Simulation summary

Q: What does HSE12s give for a germanium-on-zinc substitution (GeZn) in sphalerite (ZnS) (1 in 16)?
A: The theoretical widest gap near the Fermi level is 2.243 eV and the theoretical gap between filled and empty levels is 2.243 eV.
Experiment gives undoped ZnS (β, F-43m) a band gap of 3.54 eV (300 K).